First-principles data

A Ce substitutional on Hf in ordered Hf0.5Ti0.5O2 (space group P-1) was studied in HSE06, where its PL band width W(300 K) for hole capture by the -1 state equals 0.68 eV. Interstitial Hg in HgZnSe2 (space group Pna21) was studied in HSE06 (remark: further charges may be stable), where its trap level E_t − E_v (2+/+) equals 0.92 eV and its trap depth E_c − E_t (2+/+) equals 0.15 eV. Within PBE0, a pair made of an Y substitutional on Al and an O substitutional on N in AlN is found to have a metastable trap level E_t − E_v (+/0) of 5.39 eV and a metastable acceptor ionization energy (0/-) of 5.39 eV. An O vacancy defect in Ba5Ta4O15 (space group P-3m1) (site 6i at 0.16 0.84 0.39) was studied in r²SCAN with HSE06 band edges (remark: further charges may be stable), where its trap level E_t − E_v (2+/+) equals 3.64 eV and its trap depth E_c − E_t (2+/+) equals 0.89 eV. Within r²SCAN, a dilute O substitutional on N in eta-Mo3Fe3N (space group Fd-3m) is found to have a solution enthalpy at the solid solubility limit of 1.38 eV and a solute-induced volume change of 0.6 Å³ per solute atom. Within r²SCAN+rVV10 with HSE06 band edges, an Au vacancy defect in SrAu2S2 (space group I41/amd) (in the growth that favours it most) is found to have an E_form (E_F at midgap) of 0.29 eV. AlCr5Se8(311) surface (space group F-43m) (outermost layer Se (out of 3 Se), subsurface Se, Al, 2 Cr (out of 3 Cr) and Cr, from the bulk band edges) was studied in HSE06, where its ionisation energy equals 5.48 eV. Within r²SCAN+rVV10, Eu3Bi2S4F4 (space group I4/mmm) is found to have a formation enthalpy of -2.54 eV atom⁻¹. hexagonal BaTiO3(10-10) surface (space group P63/mmc) (outermost layer 2 O, subsurface Ba2Ti2O2, from the bulk band edges) was studied in HSE06, where its electron affinity equals 2.25 eV. Measurements on BaTiO3 (P4mm) find an electron affinity of 3.82 eV. Within r²SCAN+rVV10 with HSE06 band edges, Pm on Y's site in YGaS3 (space group Ama2) (remark: 4f levels left out) is found to have a trap level E_t − E_v (+/0) of 0.15 eV and a donor ionization energy (+/0) of 2.70 eV. A Hg vacancy defect in ordered Hg0.5Cd0.5O (space group C2/m) (in equilibrium with the phases into which the crystal would decompose) was studied in r²SCAN with HSE06 band edges (remark: The perfect crystal gains by a distortion that a defect or a carrier set off in another calculation, so it is probably unstable at 0 K, and these numbers are for the undistorted form), where its formation energy in the +2 charge state with the Fermi level at the valence band maximum equals 0.56 eV, its formation energy in the +1 charge state with the Fermi level at the valence band maximum equals 1.07 eV, its formation energy in the 0 charge state with the Fermi level at the valence band maximum equals 2.71 eV and its formation energy in the -2 charge state with the Fermi level at the valence band maximum equals 6.10 eV. Within HSE06, S on O's site next to interstitial Li in α-quartz SiO2 (space group P3221) (remark: S_O–Li_i(+1) is lower with its parts further apart; S_O(+2) may not be converged; the host may rearrange around S_O(+2)) is found to have an association energy (E_F at the VBM, positive = bound) of -2.10 eV.